Simulation summary

In<sub>3</sub>GaNAs<sub>3</sub>(010) (space group No. 8), 6.0 Å film; GGA-PBEsol; CBM depth below vacuum 4.4 eV
Li2Ba2ZrS5 (space group C2/m), (010) surface, 6.0 Å film; mTASK; CBM depth below vacuum 3.0 eV
InGa<sub>2</sub>AsSb<sub>2</sub>(100) (space group No. 44), 8.6 Å film; r2SCAN+D4; CBM depth below vacuum 3.9 eV
Al<sub>2</sub>Si<sub>2</sub>O<sub>7</sub>(010) (space group No. 14), 14.0 Å film; HSE06; CBM depth below vacuum 2.9 eV
Mg<sub>2</sub>PbS<sub>3</sub>, (11-20) thin film, about 8 Å thick (on the ordered crystal's own axes), with Hg for the outermost Pb; HSE03; CBM depth below vacuum 4.8 eV
Cd<sub>3</sub>HgS<sub>2</sub>Te<sub>2</sub>(11-20) (space group No. 156), 6.5 Å film; BEEF-vdW; CBM depth below vacuum 4.2 eV
Mo₂SSeTe₂, neutral selenium vacancy in a sheet, 36-atom cell; HSE06 (remark: doubtful); CBM depth below vacuum 4.2 eV
MgHg4SeTe4 (space group Imm2), (100) surface, 4.6 Å film; r²SCAN; CBM depth below vacuum 3.7 eV
CsTl<sub>4</sub>I<sub>5</sub>(010) (space group No. 71), 10.6 Å film; GAM; CBM depth below vacuum 2.4 eV
KClF<sub>2</sub>(11-20) (space group No. 166), 8.6 Å film; GGA-PBEsol; CBM depth below vacuum 3.3 eV
IrAsTe (space group P213), (001) surface, 15.4 Å film; mBEEF; CBM depth below vacuum 4.8 eV
CaYCuTe<sub>3</sub>(010) (space group No. 11), 4.2 Å film; r²SCAN; CBM depth below vacuum 3.4 eV
InGa4P5 (space group I-4m2), (100) surface, 3.9 Å film; HSE06; CBM depth below vacuum 3.4 eV
MgZn<sub>2</sub>S<sub>3</sub>(010) (space group No. 44), 11.6 Å film; WC; CBM depth below vacuum 3.9 eV
Y<sub>2</sub>Sc<sub>3</sub>GaN<sub>6</sub>(100) (space group No. 12), 20.6 Å film; vdW-DF-cx; CBM depth below vacuum 2.6 eV
BaNiGe(010) (space group No. 62), 4.2 Å film; HISS+SOC; CBM depth below vacuum 2.1 eV